Calculated properties

Formula; Space group; Case; Theory; Remark; Result
AuCd-type MoIr; -; -1% [001] uniaxial strain; HSE06 hybrid DFT; -; softest optical mode frequency at q = 0 (negative if unstable) -44.72 cm-1
Pb2CGe; P-4m2, No. 115; -; PET-OMat-S (machine-learned potential); -; "elastic stiffness coefficient c44 29.91 GPa; Poisson's ratio (Hill) 0.325; speed of sound (longitudinal, polycrystalline) 3.142 km s⁻¹; transverse acoustic velocity vT in polycrystalline form 1.599 km s⁻¹; elastic Debye temperature θD 180.3 K"
magnesium zinc cadmium telluride (MgZnCd2Te4); Amm2, No. 38; -; r2SCAN meta-GGA; -; mean atomic volume 33 Å³ per atom
magnesium beryllium zinc sulfide (MgBe2ZnS4); P-42m, No. 111; -; PET-OMat-S (machine-learned potential); -; mean atomic volume 18 Å³ per atom
PbGeSn2S3Se; Pm, No. 6; -; SOGGA; doubtful: differences from other cells or methods may come from unequal k-meshes, smearings or other settings; softest optical mode frequency at q = 0 (negative if unstable) 32.26 cm-1
Pd3Ag intermetallic; Pm-3m, No. 221; (001) in-plane biaxial strain of -2.25%, no out-of-plane cell relaxation; DFT-LDA; -; density of states N(E) averaged over approximately EF ± 0.2 eV 1.011 states/eV per atom
beryllium mercury cadmium selenide (BeHgCdSe3); Imm2, No. 44; -; HSE06 hybrid DFT; -; theoretical energy gap 1.3 eV
Co3PtMn4 intermetallic; Im-3m, No. 229; -; PBEsol+DMFT; -; theoretical energy gap 0.0 eV
LaZnAl intermetallic; Imm2, No. 44; -; r2SCAN meta-GGA; -; "density of states N(E) averaged over approximately EF ± 0.4 eV 0.518 states/eV per atom; polarization-averaged intraband plasma energy 1.978 eV; ⟨ρλ⟩ (orientational average) 48.25 10⁻¹⁶ Ω m²"
cesium strontium scandium iodide (CsSrScI6); P312, No. 149; -; HSE06 hybrid DFT; -; theoretical minimum direct band gap 3.831 eV
Cs4Au2PBi; Amm2, No. 38; -; r²SCAN+D3(BJ)-ATM; doubtful: it includes the strain energy of another functional's geometry; formation energy from the elements -0.6 eV atom⁻¹
Tl2MgSiS4; I-42m; -; AM05; -; theoretical energy gap 0.8 eV
WTaAl2 intermetallic; Cmmm, No. 65; -; r2SCAN meta-GGA; -; mean atomic volume 16 Å³ per atom
Ca2SnGeSe4; P2/m, No. 10; -; HSE06 hybrid DFT; -; "theoretical minimum direct band gap 1.504 eV; hole effective mass (harmonic mean over directions) 0.360 m0; Hill shear modulus 33.24 GPa; VRH Young's modulus 82.61 GPa; Poisson's ratio (Hill) 0.243; speed of sound (longitudinal, polycrystalline) 4.563 km s⁻¹"
Zr2InZn6 intermetallic; P6/mmm, No. 191; -; SCAN; doubtful: it includes the strain energy of another functional's geometry; formation energy from the elements -0.2 eV atom⁻¹
In3NPAs; Imm2, No. 44; -; PET-OMAD-S (machine-learned potential); -; elastic Debye temperature θD 272.5 K
zirconium tin telluride (ZrSn2Te6); R-3, No. 148; -; rVV10; "doubtful: it relaxed to a cell whose proportions differ from the given one's by over 8%; without LO-TO splitting"; ω_max(Γ) 180 cm-1
B4P2AsSb; R3m, No. 160; -; OFR2; -; hole effective mass (harmonic mean over directions) 0.295 m0
magnesium zinc indium selenide (Mg2ZnIn2Se6); P1, No. 1; -; DFT (PBEsol); doubtful; "average high-frequency dielectric constant 6.733; directionally averaged long-wavelength refractive index 2.595"
CaY2Au3 intermetallic; P4/mmm, No. 123; -; HISS; -; density of states N(E) averaged over approximately EF ± 0.2 eV 0.507 states/eV per atom
CaCoMnGe2; I-4m2; -; r2SCAN meta-GGA; doubtful; formation energy from the elements -0.4 eV atom⁻¹
strontium calcium selenide (Sr3CaSe8); P2, No. 3; +0.8% [001] uniaxial strain; TPSSh; -; theoretical energy gap 1.4 eV
TiSnSe2Te2; C2/m; -; DFT (PBEsol); -; formation energy from the elements -0.5 eV atom⁻¹
Cs2Li2Cd2Se3S; C2; -; PET-MAD-S 1.6 (machine-learned potential); -; softest optical mode frequency at q = 0 (negative if unstable) 43.88 cm-1